Crystal & Symmetry & System & Functional & Remark & Result \\
\hline
the reaction SiClN(C(CH3)(NCH3))(CH3)* → SiN(C(CH3)(NCH3))(CH3)* + Cl* on Ni-terminated δ-Ni2Si(100) (axes b < a < c) & - & - & rev-vdW-DF2 & not checked against measurements; the surface itself rearranges & reaction energy E$_{rxn}$, non-interacting separate adsorbates -0.11 eV \\
Mo & Im-3m & adsorbed atomic C on the (110) surface, unreconstructed, with the step along [1-11], on the vicinal (5 4 -1) surface with terraces 11.5 Å wide, one C per 8.1 Å of step, with C at the step, bonded to 1 Mo of the step's edge, 1 Mo of the terrace and 2 Mo of the step's foot & DFT-PBEsol & - & z − z(unrelaxed step edge) -0.87 Å; signed horizontal distance from the ideal, unrelaxed step edge (downhill positive) 2.11 Å; minimum C-Mo distance 2.09 Å \\
β-Si3N4(0001) with 6.0 Si-H and 6.0 NH per nm² & - & band of the Si-H stretch of SiH bonded to three N (9 modes per cell), 1.5 nm² per periodic cell & r2SCAN+rVV10 & such values missed their lab check in r2SCAN+rVV10 & lower end of the band's harmonic frequency range 2215 cm⁻¹; harmonic wavenumber of the highest mode in the band 2226 cm⁻¹; harmonic frequency (E ⊥ surface) 2226 cm⁻¹; harmonic frequency for in-plane polarization 2216 cm⁻¹ \\
reactant complex of the gas-phase ligand exchange Pt(MeCp)(CH3)3 + AlH3 → PtH(MeCp)(CH3)2 + AlH2(CH3) & - & spin-zero state & r2SCAN-D4//ωB97X-D3(BJ) & not checked against measurements & ΔH_298 with respect to the isolated reactants -91.3 kJ mol⁻¹ \\
gaseous SiCl2(OH2) & - & name: aquadichlorosilicon & r2SCAN-D4//ωB97X-D3(BJ) & not checked against measurements & vertical IE 8.92 eV; adiabatic ionization energy 7.92 eV; adiabatic EA with the anion optimized to a complex of weakly interacting fragments 1.28 eV; negative-ion vertical detachment energy (ion made up of loosely held fragments) 1.98 eV \\
Pca2₁ ZrO$_{2}$ with 12.5% Y on cation sites, compensated by vacancies on 3.12% of O sites & - & (111) film, ε$_{xx}$ = ε$_{yy}$ = 0%, single SQS cell (Zr$_{28}$Y$_{4}$O$_{62}$) & DFT-PBEsol & not checked against measurements; a more distorted form of the stress-free polar phase is lower & one third of the trace of the static dielectric tensor at fixed strain 26.9; out-of-plane static relative permittivity of the film, strain-clamped 26.0; direction-averaged optical permittivity 5.28; static relative permittivity ε$_{r}$ along the long axis a at constant strain 21.9; static relative permittivity ε$_{r}$ along the b axis at constant strain 27.2; ε$_{c}$ at fixed strain (static, polar axis) 31.7 \\
amorphous HfO$_{2}$ with 6.7 OH/nm² & - & reaction O-H* + HfCp(NMe2)3 → O-Hf(C5H5)(NMe2)2* + HNMe2 (HfCp(NMe2)3 = (cyclopentadienyl)tris(dimethylamido)hafnium) at a full inhibitor layer of methanethiol (bound by MeSH + OH* → CH3S* + H2O; 3.3 per nm²), in-plane cell area 1.19 nm² & HSE06-D3(BJ)//r2SCAN+rVV10 & not checked against measurements; one patch of a glass that a learned potential made & reaction energy including product desorption, relative to the separated reactants -0.75 eV \\
amorphous InGaZnO$_{4}$ with a low mass density of 5.53 g cm⁻³ & - & O atom (bonded to 2 Ga and 2 Zn at 1.90 to 2.18 Å), quenched structure 2, no defects & DFT (r2SCAN) & such values missed their lab check; a learned potential made the glass & ¹⁷O C_Q -3.33 MHz; electric field gradient asymmetry parameter 0.83 \\
the gas-phase dissociative electron attachment e⁻ + BCl2(OiPr) → BCl2 + OiPr⁻ & - & - & ωB97M-V//ωB97X-D3(BJ) & not checked against measurements & thermodynamic threshold energy at 0 K 4.24 eV \\
2H-S$_{2}$W & P6$_{3}$/mmc, no. 194 & zinc in an interstitial position (Zn$_{\mathrm{i}}$) & r2SCAN+rVV10 with HSE06 band edges & a lower state may be missing & (2+/+) charge transition level above the VBM 0.51 eV; (2+/+) charge transition level below the CBM 1.07 eV; (+/0) charge transition level above the VBM 0.87 eV; donor ionization energy (+/0) 0.71 eV \\
gaseous Ti(SiMe3)Cl3⁻ & - & doublet, anion of: trichloro(trimethylsilyl)titanium & ωB97X-D3(BJ) & - & Hirshfeld charge on Ti 0.21 e; Hirshfeld charge on the trimethylsilyl ligand -0.29 e; lowest net atomic charge on Cl from Hirshfeld population analysis -0.33 e; most positive Hirshfeld charge on a single Cl atom -0.28 e; Hirshfeld spin population on the Ti atom 0.92; Hirshfeld spin population on the trimethylsilyl ligand 0.01 \\
cleavage of the Si–O bond in Si(OSiH$_{3}$)$_{2}$(CH$_{3}$)-OSiH$_{3}$, a molecular model of low-k organosilicate glass, by the HF$_{2}$⁻ ion in water & - & 3 additional explicit water molecules, 1 M etchant, associative mechanism & PBE0-D3(BJ)/SMD//B3LYP-D4 & this method missed its lab check; the change with temperature is unreliable & base-10 logarithm of the per-bond Eyring rate in s⁻¹ at 80 °C and an etchant concentration of 1 mol L⁻¹ 0.5 \\